MS-PBEl run on Al5Ba5P [No. 187], neutral Ba monovacancy (9-fold site), 44-atom cell, μi = μi(pure element) (remark: doubtful: it includes the strain energy of another functional's geometry) finished: formation energy = 0.4 eV
r2SCAN meta-GGA run on MoAlSb [I4mm] finished: volume = 17 Å³/atom
WC+SOC run on L12 Pt3Sn [No. 221] finished: density of states within about 0.4 eV of the Fermi level = 0.348 states/eV per atom
DFT (PBEsol) run on GaInRu [No. 63] finished: calculated band gap = 0.0 eV
DFT (PBEsol) run on Ni3Pt [No. 65], neutral Ni antisite on the Pt site, Ni-rich limit, 32-atom supercell finished: formation energy = 0.1 eV
DFT (PBEsol) run on NpB12 [Fm-3m], (001) surface, 11.1 Å film finished: mean distance to the nearest neighbour = 1.752 Å, distance between the film's outermost nuclei = 9.646 Å, shortest distance between two atoms = 1.629 Å
HSE06 hybrid DFT run on Mo8W [No. 139] finished: density of states within about 0.2 eV of the Fermi level = 0.427 states/eV per atom
MVS run on Cl4Cs2Mg [No. 139], (100) surface, 7.6 Å thin film finished: electron affinity = 0.8 eV
MACE-MPA-0 (machine-learned potential) run on Al2In2N3P [No. 6], neutral In antisite on the P site (next to 2 Al and 2 In), 32-atom cell, μi = μi(pure element) finished: formation energy = 1.9 eV
HSE06 hybrid DFT run on Ag4BaMg6 [No. 187] finished: density of states within about 0.4 eV of the Fermi level = 0.441 states/eV per atom
r2SCAN meta-GGA run on barium tungstate [No. 15], vanadium atom occupying a W lattice site, 1/4 substitution finished: lattice constant a = 7.937 Å, lattice constant b = 12.76 Å, lattice constant c = 5.609 Å, mean distance from the doped site to its 4 nearest neighbours = 1.721 Å, change in volume per atom = -0.639 %
DFT (PBEsol) run on Hf2SnSe6, sheet finished: electron affinity = 5.6 eV
r2SCAN meta-GGA run on ZrAgZn2 [Fm-3m], Al substituting for Zn, 1 in 16 finished: substitution energy = 0.1 eV
DFT (PBEsol) run on Zr2Ni2InSb [I-42d] finished: volume = 19 Å³/atom
HISS run on LaScCu4 [P6/mmm], (10-10) surface, 11.0 Å film finished: work function = 3.9 eV
r2SCAN meta-GGA run on Ba2IrNiO6 [No. 225] finished: lattice constant a = 8.047 Å